Task: estimate the r²SCAN+rVV10 result for SeS (C2).
Answer: elastic stiffness constant C46 -0.1 GPa

Q: What does r²SCAN+U give for FeCO3 (C2/c)?
A: The elastic stiffness constant C11 is 232 GPa, the elastic stiffness constant C12 is 132 GPa, the elastic stiffness constant C13 is 80.8 GPa, the elastic stiffness constant C22 is 194 GPa, the elastic stiffness constant C23 is 82.6 GPa and the elastic stiffness constant C33 is 144 GPa.

Q: What does r2SCAN give for Sr3Pd3Cu2 (Cmcm)?
A: The absorption cross section per particle volume (C_abs/V) for a small sphere immersed in water, 400 to 700 nm is 23 μm²/μm³ and the absorption cross section per particle volume (C_abs/V) for a small sphere immersed in water, 700 to 1350 nm is 8.6 μm²/μm³.

Q: What does r2SCAN give for AgTa(AsO4)2 (P-3m1)?
A: The electron effective mass in the ab plane is 0.57 m_e and the conduction-band effective mass along c is 4.3 m_e.

Task: estimate the HSE06 result for Fe5O8 (C2/m).
Answer: theoretical min. direct gap 1.68 eV

Q: What does r2SCAN give for Zr2Ti2BiAs (I4mm)?
A: The (ρλ)_max (worst transport axis) is 63.3 ×10⁻¹⁶ Ω m².

Task: estimate the r2SCAN result for YRh3Sn2 (P6mm).
Answer: ħω_p (intraband, unscreened) 4.49 eV, minimum unscreened ħω_p over polarizations 3.00 eV, energy of the lowest plasmon mode 11.31 eV, quasi-static Q_LSPR (−ε_1/ε_2) at 633 nm 0.31, opaque-surface solar absorptance α_sol 44 % and visible light transmittance of a 10 nm film 36 %

Task: estimate the r2SCAN result for FeNiIr2 (I4/mmm).
Answer: ħω_p (intraband, unscreened) 4.28 eV, minimum unscreened ħω_p over polarizations 3.69 eV, quasi-static Q_LSPR (−ε_1/ε_2) at 633 nm 0.44, opaque-surface solar absorptance α_sol 26 %, visible light transmittance of a 10 nm film 10 % and hyperbolic bandwidth 0.00 eV